Simulation summary

Task: estimate the DFT (PBE) result for trigonal Hg4 S1 Se1 Te2 (P3m1).
Answer: volume per atom 32.8 Å^3/atom

Q: What does DFT (PBE) give for tetragonal Ge5 Si4 Sn1 (I-4m2)?
A: The volume per atom is 23.4 Å^3/atom.

Task: estimate the PET-OMat-S (machine-learned potential) result for CSi11 (Cm).
Answer: enthalpy of formation 0.10 eV atom⁻¹

Q: What does SevenNet-0 (machine-learned potential) give for Ga5P2As2Sb (R3m)?
A: The elastic stiffness c44 is 21.28 GPa, the Voigt-Reuss-Hill Poisson ratio ν_VRH is 0.313, the theoretical Vickers hardness (Hv, empirical model) is 3.744 GPa, the speed of sound (longitudinal, polycrystalline) is 4.351 km/s, the transverse elastic wave velocity in the polycrystal is 2.269 km/s and the ΘD (elastic) is 263.8 K.

Task: estimate the DFT (PBE) result for tetragonal titanium yttrium aluminum oxide (TiYAl2O6) (P4/mmm).
Answer: enthalpy of formation -2.69 eV atom⁻¹

Task: estimate the DFT-LDA result for rhombohedral Al2 As1 Sb1 (R3m).
Answer: volume per atom 25.5 Å^3/atom

Task: estimate the DFT (PBE) result for an atomically thin sheet of titanium vanadium telluride (TiVTe4).
Answer: magnetic moment 0.21 Bohr magnetons per atom

Q: What does GLLB-SC give for monoclinic scandium gallium aluminum oxide (ScGa2AlO6) (Cm) (at 5 GPa) (remark: doubtful)?
A: The harmonic mean of the directional hole effective masses is 1.386 m_0.

Task: estimate the SevenNet-l3i5 (machine-learned potential) result for trigonal B1 N2 Sc1 (P3m1) (remark: without LO-TO splitting).
Answer: ω_max(Γ) 1101 cm⁻¹

Task: estimate the DFT-LDA result for InAlAsSb (P3m1) (-3% uniaxial strain along [11-20], other dimensions held) (remark: doubtful).
Answer: strain energy Es 7.330 meV per atom

Q: What does DFT (PBE) give for tetragonal Al5 As4 P1 (I-4) (biaxially strained by -1.5% in the (001) plane)?
A: The calculated Eg is 1.53 eV.

Q: What does DFT (PBEsol) give for cubic yttrium erbium nickel antimonide (Y3ErNi4Sb4) (P-43m)?
A: The enthalpy of formation is -0.93 eV atom⁻¹.

Q: What does DFT (PBEsol) give for YScAlN3 (I4mm) (at 9 GPa)?
A: The volume per atom is 11.1 Å^3/atom.

Task: estimate the DFT (PBE) result for hexagonal titanium oxide (TiO2) (P6222) (+2% biaxial (10-10) strain at constant perpendicular cell length) (remark: doubtful).
Answer: harmonic mean of the directional hole effective masses 1.745 m_0
Experiment gives unstrained TiO2 (anatase, I41/amd) a hole mass of 0.8 m_e (298 K).

Q: What does MACE-MPA-0 (machine-learned potential) give for trigonal intermetallic RuIrAgCu (P3m1)?
A: The B0 is 169 GPa.

Task: estimate the r2SCAN+D3(BJ) result for cubic intermetallic Cu2AuIn (F-43m) (at 12 GPa).
Answer: density of states N(E) averaged over approximately EF ± 0.2 eV 0.237 states/eV per atom and mean Fermi velocity ⟨vF⟩ 13.84 10⁵ m/s

Task: estimate the PET-MAD-S 1.6 (machine-learned potential) result for tetragonal intermetallic TiTa2Nb2Ru5 (P4/mmm).
Answer: softest optical mode frequency at q = 0 (negative if unstable) 44.11 cm⁻¹

Task: estimate the DFT (PBEsol) result for chalcopyrite-type NaPN2 (biaxially strained by -0.8% in the (001) plane).
Answer: static relative permittivity 9.5

Q: What does WC give for rhombohedral GeSe (biaxially strained by +2% in the (0001) plane)?
A: The calculated Eg is 0.23 eV.
Measurements on unstrained GeSe (orthorhombic, Pnma) find a band gap of 1.16 eV.

Task: estimate the DFT (PBE) result for tetragonal calcium zirconium titanium oxide (Ca2ZrTiO6) (P4mm) (remark: doubtful).
Answer: me* 0.88 m_0

Q: What does DFT (PBEsol) give for orthorhombic Cu1 O1 S1 Y1 (Pmm2) (biaxially strained by +0.8% in the (001) plane)?
A: The unit-cell parameter a is 3.849 angstrom, the b-axis lattice constant is 4.267 angstrom, the unit-cell parameter c is 4.069 angstrom, the theoretical density is 4.982 g/cc, the nearest-neighbor distance averaged over all atoms is 2.169 angstrom and the shortest S nearest-neighbour distance is 2.336 angstrom.

Task: estimate the DFT (PBE) result for rhombohedral titanium niobium nitride (Ti4NbN5) (R-3m).
Answer: volume per atom 9.8 Å^3/atom

Q: What does r2SCAN+rVV10 give for an atomically thin sheet of zirconium selenide (ZrSe2)?
A: The ionization potential (IP) is 6.03 eV.

Task: estimate the MACE-MPA-0+D3(BJ) (machine-learned potential) result for thortveitite-type In2Ge2O7 (C2/m) (-2.4% uniaxial strain along [001]).
Answer: strain energy Es 3.028 meV per atom and tension-positive uniaxial stress -2.985 GPa